According to PBEsol, a sheet of SnTe has an ionization potential of 3.9 eV.
At the HSE06@PBE level, a two-dimensional structure of GeSe (+0.8% uniaxial strain in its plane, at right angles to a shortest lattice vector) (remark: doubtful) shows an ionization potential of 6.5 eV.
According to PBE, a two-dimensional structure of Cl$_{3}$Y (-0.75% biaxial strain in its plane) has an ionization potential of 8.4 eV.
At the LDA level, a two-dimensional structure of SSeTi (on the lattice of HfSSe) (remark: doubtful) shows an ionization potential of 5.9 eV.
According to PBEsol, a two-dimensional structure of S$_{3}$SbY has an ionization potential of 6.2 eV.
According to PBEsol, a two-dimensional structure of S$_{2}$Sn (+2% uniaxial strain along a shortest lattice vector) has an ionization potential of 6.8 eV.
According to PBEsol, a two-dimensional structure of Se$_{2}$W has an ionization potential of 5.1 eV.
At the WC level, a sheet of PbSnS2 (+1.5% biaxial strain in its plane) (remark: doubtful) shows an ionization potential of 5.0 eV.